Br4 Cs4 Fr1 H1 (space group I4/m)
functional: GGA-PBEsol
remark: doubtful: the cell and its end members may not have kept one structure
energy of mixing from Fr5HBr4 and Cs5HBr4 in the I4/m structure: 0.467 meV/atom